{"compound": "interstitial-type O defect near the boundary of non-crystalline HfO2 on non-crystalline In2O3", "system": "0.3 Å into the amorphous HfO2 from interface 2, bonded to 1 Hf + 2 O at charge +2, bonded to 3 Hf at charge -2", "method": "TASK", "remark": "one site in one model; the glass itself may hold the carrier; includes a wider rearrangement of the stack; its depth differs with its charge; the same calculation in HSE06 missed its lab check", "0/-2 CTL referenced to the VBM of amorphous In2O3 [eV]": 1.05}